We ran HSE on B2AsSb (P-4m2) (+1% biaxial strain in the (001) plane) and found that its calculated E_g (direct) is 1.514 eV.
We ran PBE0@PBE on GaAlBP3 (C2221) (+4.5% shear strain between [010] and [001]) and found that its calculated E_g (direct) is 2.624 eV.
We ran HSEsol on K2TiF6 (P-3m1) (+3% shear strain between [11-20] and [1-100]) and found that its calculated E_g (direct) is 7.108 eV.
We ran HSE06@PBE on Si2CO6 (C222) (at 5 GPa) and found that its calculated E_g (direct) is 8.107 eV.